We ran r2SCAN on Cu6InO8Cl (Fm-3m, #225) and found that its shear modulus is 54.0 GPa, its Young modulus is 146 GPa, its Poisson's coefficient ν is 0.35, its volumetric mass density is 5.81 g/cm³, its K is 165 GPa and its universal anisotropy index A^U is 0.00.
We ran r2SCAN on HfZrRh (Cmcm, #63) and found that its shear modulus is 59.6 GPa, its Young modulus is 158 GPa, its Poisson's coefficient ν is 0.32, its volumetric mass density is 10.9 g/cm³, its K is 148 GPa and its universal anisotropy index A^U is 0.15.